Crystal & Symmetry & Case & Method & Remark & Result & experimental value \\
\hline
interstitial H near the interface of Al2O3 on GaN(0001) & - & 2.5 Å into the GaN from interface 1, the Ga face, (0001), of GaN against Al2O3, bonded to 1 N at charge +1, bonded to 2 Ga at charge -1, Fermi level at the VBM of GaN, against H2 molecules & hybrid DFT (HSE06) & one site in one model; its depth differs with its charge; not checked against measurements & E$_{form}$(q = +1) -1.41 eV & - \\
beta-N$_4$Si$_3$ & - & H$_{i}$-C$_{Si}$ pair, μ$_{tot}$(q = -2) = 1 μB, μ$_{tot}$(q = -3) = 0 μB, q = -3 in a metastable atomic configuration & hybrid DFT (HSE06) & it has rearranged away from the named sites; one charge is never the lowest (negative U); such values missed their lab check & emission FWHM at 0 K for hole capture in charge state -3 0.74 eV & - \\
a C dangling bond (backed by three Si) with added H near the interface of SiO2 on the polar faces of 4H-SiC (model 2) & - & 0.9 Å into the 4H-SiC from interface 2, the C face, (000-1), of 4H-SiC against SiO2 & DFT (r2SCAN) & one site in one model; a lower structure may be missing; the same calculation in HSE06 missed its lab check & detachment energy of hydrogen as a free atom, with the charge state staying at 0 4.39 eV; H binding energy E$_b$ (vs. free atom, positive = bound, E$_F$ at the 4H-SiC VBM) 4.39 eV; energy cost of removing the bound H as a free atom with E$_F$ at mid-gap of 4H-SiC 4.39 eV; hydrogen binding energy referenced to the isolated atom in the n-type limit (Fermi energy at the CBM of 4H-SiC, positive if favorable) 3.11 eV & - \\
amorphous InGaO_x (In/Ga = 3/1) & - & O atom (bonded to 3 In and 1 Ga; 2.78 Å from the defect) at an O vacancy (charge +2; the missing O was bonded to 4 In; nearest metals In at 2.0 Å, In at 2.2 Å, In at 2.3 Å, In at 3.0 Å and Ga at 3.2 Å) & DFT (r2SCAN) & not checked against measurements; a learned potential made the glass; without the cell's charged background, about 0.2 eV higher per unit of positive charge; with the core hole its sign may differ & initial-state O 1s core-level binding energy shift relative to the O average in the defect-free film 0.55 eV; O 1s binding energy shift in the initial-state approximation, relative to the same atom without the defect 0.32 eV & - \\
monoclinic O$_2$Zr & P2$_1$/c, monoclinic & H$_{i}$-La$_{Zr}$ pair, charge -2, C1 symmetry, local vibrational mode: the 2nd highest of 3 & DFT (r2SCAN) & - & harmonic frequency ω 1212 cm⁻¹; harmonic vibrational frequency (72-site supercell, single k-point) 1229 cm⁻¹; harmonic frequency with the defect's H replaced by D 878 cm⁻¹ & - \\
(CH$_3$)$_3$CN* adlayer on Mo–Si-terminated tetragonal MoSi$_2$(110) & - & A = 1.61 nm² & optB88-vdW//rev-vdW-DF2 & not checked against measurements & average formation energy per adsorbate at a coverage of 0.6 nm⁻², relative to gas-phase CH$_4$, NH$_3$ and H$_2$ 1.14 eV; average formation energy per adsorbate at a coverage of 1.2 nm⁻², relative to gas-phase CH$_4$, NH$_3$ and H$_2$ 1.17 eV; average formation energy per adsorbate at a coverage of 1.9 nm⁻², relative to gas-phase CH$_4$, NH$_3$ and H$_2$ 1.20 eV; average formation energy per adsorbate at a coverage of 2.5 nm⁻², relative to gas-phase CH$_4$, NH$_3$ and H$_2$ 1.38 eV; average formation energy per adsorbate at a coverage of 3.1 nm⁻², relative to gas-phase CH$_4$, NH$_3$ and H$_2$ 1.60 eV & - \\
aqueous protolytic equilibrium [Ru(C$_3$H$_4$N$_2$)(H$_2$O)$_5$]²⁺ ⇄ [Ru(C$_3$H$_4$N$_2$)(OH)(H$_2$O)$_4$]⁺ + H⁺ & - & ligand, in any protonation state: imidazole & r²SCAN-D4/SMD//B3LYP-D4 with no outer waters and a literature proton hydration energy & the same calculation in ωB97M-V/SMD missed its lab check; the method's mean absolute error on like measurements is 4.0 log units & dissociation constant (pKa, 25 °C) 8.8 & - \\
diamond-cubic Ge & Fd-3m & Te on Ge's site & DD-RSH-CAM & an unsure finite-size correction; spin-orbit coupling matters here, and is left out; a charge may not be stable; this method missed its lab check & E(+/2+) - E$_{VBM}$ 0.45 eV; E$_{CBM}$ - E(+/2+) 0.26 eV; E(0/+) - E$_{VBM}$ 0.63 eV; E$_{CBM}$ - E(0/+) 0.08 eV & Ge (Fd-3m): defect level below the conduction band = 0.3 eV (for Te, double donor, deeper level), defect level below the conduction band = 0.1 eV (for Te, double donor, first level, 0/+), defect level below the conduction band = 0.1 eV (for Te, donor), defect level below the conduction band = 0.3 eV (for Te, 300 K, donor) \\